| compound | space group | theory | density of states within about 0.2 eV of the Fermi energy [states/eV per atom] | spin polarization around the Fermi energy [%] | max. atomic spin moment m_s [μ_B] |
|---|---|---|---|---|---|
| Co7Ag | Fmm2 | r2SCAN-L | 0.864 | -67.59 | 1.718 |